DFT results

Task: estimate the r²SCAN ΔSCF on r²SCAN+rVV10 geometries result for a surface Pt atom (bonded to 9 Pt, and to C of the adsorbate; 0.2 Å above the adsorbate-free surface's top heavy atom; one of 2 alike) beside the adsorbed product of the step ZnEt* → Zn* + Et* (earlier: ZnEt2 dissociates at its bond to Et) on pristine platinum (111) substrate (adsorbed at a surface density of 0.94 × 10¹⁴ per cm²) (remark: its lab check passed, but had no case like this; the program warned about the relaxation's electronic state; the product may have lower forms).
Answer: Pt 4f7/2 BE (vs. EF, one-point calibration to experiment) 71.53 eV, ΔEB(Pt 4f7/2) relative to the substrate line 0.46 eV, initial-state contribution to the substrate-referenced platinum 4f7/2 binding-energy shift 0.00 eV and final-state term of ΔEB(Pt 4f7/2) relative to the substrate peak 0.46 eV